Calculated properties

V_O near the a-Al2O3/bixbyite-In2O3(001) interface, at a depth of 2.5 Å inside the bixbyite In2O3, measured from interface 2, with 4 In nearest neighbours by HSE06 (remark: one site in one model; this method missed its lab check) → defect effective U parameter centered on charge state +1 0.06 eV
electron ionization of gaseous Pt(CO)3 with neutral loss of Pt(CO)2 to leave CO⁺ and 2 free electrons by CCSD(T)//ωB97X-D3(BJ) (remark: not checked against measurements) → thermochemical threshold at 0 K 14.78 eV
the reaction SiH3N(CH3)2* → N(CH3)2* + SiH3* on Si-terminated NbSi2(10-12) precovered with 13.7 Si per nm², 1.53 nm² cell by rev-vdW-DF2 (remark: this method missed its lab check on clean surfaces' barriers; the layer has a lower arrangement that the search missed; the surface itself rearranges) → apparent activation barrier, referenced to the gas-phase reactant -0.40 eV
rutile GeO2 (P42/mnm), Cu on Ge's site, net spin 2 μB at charge -1 and 1 μB at charge -2 by HISS (remark: such values missed their lab check) → classical (Franck-Condon) emission energy for radiative electron capture at charge -1 1.30 eV, vertical optical ionization energy, electron to the conduction band, initial charge state -2 3.22 eV, vertical luminescence energy for valence-band hole capture, initial defect charge -2 1.82 eV, E_abs for hole photoemission to the valence band from q = -1 (vertical) 3.74 eV
HfO2 (orthorhombic, Pca21, polar) with 1.56% of the anions replaced by N and 1.56% by H, stress-free Hf32O62NH supercell, uniform polarization switching through the Pbcm phase, oxygen passing through the cation planes by r²SCAN (remark: not checked against measurements) → switching barrier E_b 174.2 meV per formula unit, relative energy of the reversed state (initial state = 0, dopants not redistributed) 5.2 meV per formula unit, ferroelectric polarization P_s along c, half of the total reversal 2P_s 68.6 μC/cm2
amorphous Ga-Zn oxide (Ga:Zn = 1:1), Ga atom (bonded to 4 O; 3.90 Å from the defect) at an O vacancy holding one H (charge +1; as H on metal; the missing O was bonded to 1 Ga and 2 Zn; nearest metals Zn at 1.7 Å, Zn at 2.0 Å, Ga at 2.9 Å, Ga at 3.0 Å and Ga at 3.4 Å) by HSE06 on r²SCAN geometries (remark: such values missed their lab check; a learned potential made the glass) → NQCC C_Q for Ga-71 16.2 MHz
MoN (Pnma), V migration by the interstitial mechanism, axes b < c < a by PBEsol on r²SCAN geometries (remark: not checked against measurements; the perfect host can distort, which makes this less sure) → activation energy for migration in the [010] direction 3.10 eV, migration barrier within the (001) plane 3.29 eV, migration energy for three-dimensional diffusion 3.53 eV, solution energy at the highest saddle point, relative to bulk V 7.85 eV
Si(001)-(2×1) surface terminated with hydrogen except at the reaction site, band of the Si-Si stretch of SiH3 bonded to Si (mixed with the motion of the slab's own bonds; one mode per cell) at the reacting site after the step Si2H6(g) → SiH3* + SiH3* (at the two atoms of one dimer (bare Si and bare C)), A_cell = 2.4 nm² by rev-vdW-DF2 (remark: not checked against measurements; the product may have lower forms; less sure, as it couples to atoms that were held) → absolute IR intensity A per cell (E-field perpendicular to the surface) 0.4 km/mol
cubic Y2O3 (Ia-3), H_i–Hf_Y center, charge -1, C1 symmetry, local vibrational mode: the 3rd highest of 3 by RPBE at r²SCAN's lattice → harm. freq. 932 cm⁻¹
hexagonal NbN (P-6m2), vacancy-mediated migration of Be, substituting for N, as a complex with a vacant N site by PBEsol on r²SCAN geometries (remark: not checked against measurements) → E_b(solute–vacancy), with E_b > 0 for attraction 0.42 eV
free-standing ZrO2 slab (parent phase: polar orthorhombic Pca21, orientation: (001), cation layers: 6), polar axis c, 1×2 cell, with 2 × (OH⁻ added on the positive face and H⁺ added on the negative face), doped with 1 N for O and 1 F for O per 53 Å² cell, dopants in the middle layers by r²SCAN on r²SCAN+rVV10 geometries (remark: not checked against measurements) → N dopant solution energy vs. HF and NH3 taken in and H2O expelled 1.647 eV per N
Al2Te3 monolayer in the α-In2Se3 structural family, in a form that is polar, but stacked as AbBaC, on its own relaxed lattice by r²SCAN (remark: not checked against measurements) → ΔE relative to the polar phase 2.25 meV per 5-atom cell
gaseous NbF5(SMe2)⁻, doublet, anion of: (dimethyl sulfide)pentafluoroniobium by ωB97X-D3(BJ) → shortest central atom–ligand distance d(Nb–F) 1.922 Å, maximum Nb–F distance (central atom to ligand) 2.015 Å, Nb–S interatomic distance 2.729 Å, smallest ∠(F–Nb–F) 89 degrees, widest F–Nb–F angle 177 degrees, smallest F–Nb–S bond angle 78 degrees
first intermediate in the wet F⁻ etch of SiBN, cleaving the Si-N bond of the cluster model SiF3-NHBH2 in aqueous solution, 3 further explicit waters, etchant at 1 mol/L, associative path; at this point: adduct by B3LYP-D4/C-PCM → distance between the central Si and the leaving N 1.745 Å
gas-phase reaction NbF2I3 + HI → NbFI4 + HF by transition-state theory with Eckart tunneling on ωB97M-V//ωB97X-D3(BJ) (remark: this method missed its lab check on rates) → decadic logarithm of the reaction rate constant in cm³ per molecule per second at 100 °C in the high-pressure limit -22.6, decadic logarithm of the reaction rate constant in cm³ per molecule per second at 200 °C in the high-pressure limit -20.7, decadic logarithm of the reaction rate constant in cm³ per molecule per second at 300 °C in the high-pressure limit -19.5, decadic logarithm of the reaction rate constant in cm³ per molecule per second at 400 °C in the high-pressure limit -18.5
amorphous SiO2 with 4.1 OH per nm², band of the symmetric N-C stretch of CH3 bonded to N (one mode per cell) at the reacting site before the step O-H* + O-SiMe2(NMe2)* → (O)2SiMe2* + HNMe2 (earlier: SiMe2(NMe2)2 binds at O-H and loses NMe2 as HNMe2), 1.5 nm² cell by PBEsol (remark: such values missed their lab check in r2SCAN+rVV10; one small patch, and a learned potential made the glass) → harm. freq. 950 cm⁻¹